1. scheelite-type BaWO4 (I41/a), electrons: r2SCAN with spin–orbit coupling maximum power factor divided by relaxation time at 300 K 17 ×10¹⁰ W/(m K² s), maximum power factor divided by relaxation time at 600 K 24 ×10¹⁰ W/(m K² s), maximum power factor divided by relaxation time at 900 K 23 ×10¹⁰ W/(m K² s)
2. InGa2N3 (Cc): r2SCAN (remark: signs depend on the cell's orientation) e31 coefficient 0.26 C/m2, e32 coefficient 0.27 C/m2, e33 coefficient -0.57 C/m2, e35 coefficient -0.03 C/m2
3. SbS₂ (#12): r2SCAN+rVV10 enthalpy of formation -0.26 eV per atom
4. BiAsSe₃ (#160), n-type carriers: HSE06 with spin–orbit coupling Seebeck coefficient at 600 K and a carrier concentration of 1e+18 cm⁻³ -359 μV K⁻¹, Seebeck coefficient at 600 K and a carrier concentration of 1e+19 cm⁻³ -212 μV K⁻¹, Seebeck coefficient at 600 K and a carrier concentration of 1e+20 cm⁻³ -101 μV K⁻¹